Simulation summary

SrCa2As2 (P-3m1) | DFT-PBEsol | lowest zone-centre optic mode frequency (negative when imaginary) 96.78 cm⁻¹ | average ε∞ 7.484 | mean κ_lat (T = 300 K) 2.958 W/mK | κL perpendicular to c at 300 K 2.803 W/mK | lattice thermal conductivity parallel to c (300 K) 3.267 W/mK | mean κ_lat of the monoisotopic crystal at T = 300 K 2.968 W/mK
HfTeSe (C2/m, no. 12), at 2 GPa | HSE06+D3(BJ) | calculated band gap 0.00 eV
6H-cadmium iodide (P3m1, no. 156) | rVV10 (remark: without LO-TO splitting) | highest Γ-point phonon frequency 141 cm⁻¹
Cu2InBS4 (I-4) | DFT-HSE06 | calculated Eg^dir 2.499 eV
SrCaSb2O4Cl2 (Amm2, no. 38) | DFT-HSE06 | lowest zone-centre optic mode frequency (negative when imaginary) 85.46 cm⁻¹
K2Li2HfSe4 (C2/m, no. 12) | PET-OMat-S (machine-learned potential) | bulk modulus B0 31 GPa
BaSrCrTaO6 (F-43m, no. 216), at 4 GPa | DFT-PBEsol (remark: not the ground state) | average volume per atom 12.2 Å^3/atom
As3PS6 (Pm, no. 6) | vdW-DF3-opt2 | effective mass of electrons 0.28 m_0